Experiment gives KCl (Fm-3m) an electronic permittivity of 2.15 and a refractive index of 1.46 (infrared).
Q: What does DFT (PBEsol) give for potassium chloride (KCl) in Cmcm?
A: The ⟨ε∞⟩ is 2.066 and the mean long-wavelength refractive index is 1.437.

Q: What does DFT (r2SCAN) give for Ti2WNi intermetallic in P4/mmm?
A: The intrinsic resistivity at 300 K is 24.8 μΩ-cm.